Computed values

- rearranged form of bare monoclinic HfO2(001), then modified (added HCl: 0.9 per nm²), recoil ejection of OH from the surface, 7.646 eV of recoil energy imparted along the outward normal to the entire OH moiety, attached via 2 O–Hf bonds with its O lying 0.94 Å beneath the topmost atom, 1.06 nm² simulation cell, 0 K, single run: r²SCAN molecular dynamics maximum retarding force on the recoiling OH fragment 4.04 eV/Å, outward normal displacement Δz of OH at the force maximum 0.71 Å, polar emission angle of OH on clearing the surface 28 degrees, lateral kinetic energy of OH as it clears the surface 0.18 eV, kinetic energy of OH in its center-of-mass frame as it clears the surface 0.12 eV, kinetic energy of the substrate when the OH group clears the surface 0.36 eV